Computed values

Compound	Space group	Functional	Remark	Result
Ca<sub>4</sub>CoO<sub>5</sub>	C2/m	r²SCAN+U	the magnetic order is undecided	max. atomic moment 2.67 μB; magnetic polarization J 0.27 T; E(lowest non-FM order) − E(FM) 0.0 meV per magnetic atom
Ba<sub>2</sub>MnO<sub>6</sub>Sb	I4/mmm	DFT-r2SCAN	-	max. atomic moment 3.28 μB; magnetic polarization J 0.35 T
AgCl<sub>4</sub>Rb<sub>2</sub>	P4/mmm	r²SCAN+rVV10	-	max. atomic moment 0.35 μB; magnetic polarization J 0.00 T; E(lowest non-FM order) − E(FM) -23 meV per magnetic atom
F<sub>6</sub>FePdRb	Pnma	r²SCAN+U	-	max. atomic moment 4.06 μB; magnetic polarization J 0.25 T; E(lowest non-FM order) − E(FM) -51 meV per magnetic atom
Co<sub>8</sub>Fe<sub>4</sub>Ti<sub>3</sub>	Pm-3m	DFT-r2SCAN	-	max. atomic moment 3.02 μB; magnetic polarization J 1.24 T; absolute spin polarisation at the Fermi level 64 %; E(lowest non-FM order) − E(FM) 134 meV per magnetic atom
LiO<sub>4</sub>ScV	Imma	r²SCAN+U	-	max. atomic moment 0.78 μB; magnetic polarization J 0.00 T; E(lowest non-FM order) − E(FM) -8 meV per magnetic atom
Bi<sub>4</sub>Cu<sub>2</sub>Mn<sub>3</sub>Sr	P-3m1	DFT-r2SCAN	-	max. atomic moment 4.29 μB; magnetic polarization J 0.63 T; absolute spin polarisation at the Fermi level 51 %; E(lowest non-FM order) − E(FM) 4.7 meV per magnetic atom
K2FeAs2	Ibam	DFT-r2SCAN	-	max. atomic moment 2.77 μB; magnetic polarization J 0.00 T; absolute spin polarisation at the Fermi level 0.0 %; E(lowest non-FM order) − E(FM) -212 meV per magnetic atom
Co<sub>2</sub>LaO<sub>6</sub>Tl	P2<sub>1</sub>	r²SCAN+U	-	max. atomic moment 2.91 μB; magnetic polarization J 0.41 T; E(lowest non-FM order) − E(FM) 27 meV per magnetic atom
CdCrSe<sub>2</sub>	Cm	DFT-r2SCAN	the magnetic order is undecided	max. atomic moment 3.54 μB; magnetic polarization J 0.48 T; absolute spin polarisation at the Fermi level 100 %; E(lowest non-FM order) − E(FM) 1 meV per magnetic atom
AgFe<sub>2</sub>Na<sub>3</sub>O<sub>6</sub>	P-3m1	r²SCAN+U	the magnetic order is undecided	max. atomic moment 4.04 μB; magnetic polarization J 0.18 T; E(lowest non-FM order) − E(FM) -1 meV per magnetic atom
F<sub>6</sub>NiTc	R-3	r²SCAN+U	-	max. atomic moment 1.74 μB; magnetic polarization J 0.12 T; E(lowest non-FM order) − E(FM) -25 meV per magnetic atom